Calculated properties

Fm-3m BaO(100) on Fd-3m Ge(100), fit 3 by r2SCAN+rVV10 → work of separation 0.727 J/m², shortest distance across 1.82 Å, interface dipole -2.09 eV
CrB (Cmcm, #63) by r2SCAN meta-GGA → density 6.31 g/cm³, energy above competing phases 7 meV/atom, cohesive energy 5.26 eV/atom, states at Fermi level 0.53 per eV per atom [measured: density = 6.14 g/cm³]
monolayer WTeS stacked on monolayer MoxW1−xTe2 (x = 0.25) by r2SCAN+rVV10 → binding energy 17.8 meV/Å², spacing 3.60 Å, interface dipole 0.135 eV
SnS (100)/In6S7 (001) interface by r2SCAN+rVV10 → work of separation 0.254 J/m², shortest distance across 3.27 Å, interface dipole -0.0518 eV
P-3m1 MgBr2(0001) on R-3m MgAl2Se4(0001), fit 2 by r2SCAN+rVV10 → work of separation 0.169 J/m², shortest distance across 3.67 Å, interface dipole -0.0315 eV
Pt (110) deposited on LaGaO3 (100), lattice match 2 by r2SCAN+rVV10 with HSE06 band edges (remark: this method failed a lab check: a barrier's change between two metals on one substrate) → electron barrier 3.04 eV, hole barrier 2.47 eV
P42/mnm MnF2(100) on R-3c Fe2O3(10-11) by r2SCAN+rVV10 with HSE06 band edges → valence offset (film less substrate) 0.0150 eV, conduction offset (film less substrate) 1.39 eV
cubic HfO2 (Fm-3m, #225) by r2SCAN meta-GGA → work of adhesion to Ru(0001) by r2SCAN 0.85 J/m², energy of the interface with Ru(0001) by r2SCAN 3.06 J/m², wetting ratio with Ru(0001) by r2SCAN 0.15
SrCN2 (01-12) with a NaCl (110) overlayer by r2SCAN+rVV10 with HSE06 band edges → valence offset (film less substrate) -2.40 eV, conduction offset (film less substrate) -0.125 eV
AgTaF6 (102) with a hexagonal BN (0001) overlayer by r2SCAN+rVV10 with HSE06 band edges → valence offset (film less substrate) 1.73 eV, conduction offset (film less substrate) 2.05 eV
W9Nb (1 -1 2) (P-1, #2) by r2SCAN meta-GGA → work function 4.76 eV
InxGa1−xAs (x = 0.75)/AlAs1−xSbx (x = 0.5) heterojunction (substrate: In0.625Al0.375As(001)) by HSE06 with spin–orbit coupling → electron barrier from the first layer into the second 1.03 eV, hole barrier from the first layer into the second 0.0836 eV, computed first layer's gap 0.435 eV, computed second layer's gap 1.55 eV